Simulation summary

According to DFT (r2SCAN), a Ga atom (neighbours O at 1.81, 1.85, 1.85 and 1.93 Å; nearest metal Zn at 2.88 Å; 6.28 Å from the defect) at an O vacancy holding one H (charge 0; as H on metal; the missing O was bonded to 1 In, 1 Ga and 1 Zn; nearest metals Zn at 1.8 Å, In at 2.4 Å, Ga at 2.8 Å, In at 3.2 Å and Zn at 3.4 Å) in amorphous InGaZnO4 of low density (5.53 g/cm³) (remark: a learned potential made the glass; it may ionize in a larger cell; this form is never the stable one in HSE06) has a net s spin on the atom (in its PAW sphere) of 0.003 electrons, a net p spin on the atom (in its PAW sphere) of 0.001 electrons and a net d spin on the atom (in its PAW sphere) of 0.001 electrons.
According to HSE06 (partly with r²SCAN force constants) + T-matrix and Boltzmann transport, P_{O} in cubic In2O3 (charge +1, P relaxed off the site, no free-carrier scattering, 1e20 defects/cm³) (remark: the same calculation in r2SCAN missed its lab check on dopants that give free carriers; the defect's scattering is probably a little low) has a lattice thermal conductivity at 200 K of 15.5 W/(m K), a lattice thermal conductivity at 400 K of 7.83 W/(m K) and a lattice thermal conductivity at 600 K of 5.55 W/(m K).
At the PBE0-D3(BJ)//ωB97X-D3(BJ) level, the gas-phase dissociative ionization e⁻ + SnEt3 → SnEt2⁺ + C2H5 + 2 e⁻ (remark: not checked against measurements) shows a thermochemical threshold energy at 0 K of 8.77 eV.
According to LC-ωPBE-D3(BJ)/SMD//B3LYP-D4, the aqueous cleavage of the Ge-Si bond of GeF3-SiH3 (a cluster model of SiGe) by OH⁻ (3 further explicit waters, etchant at 1 mol/L, associative path) (remark: this method missed its lab check; ωB97M-V's barriers for Ge and SiGe are far above those from measured etch rates) has a Gibbs energy barrier at 25 °C (largest rise from the reactants or any minimum reached first) of 160.5 kJ/mol and a log10 of the Eyring rate per bond in s⁻¹ (25 °C, 1 mol/L of etchant) of -15.3.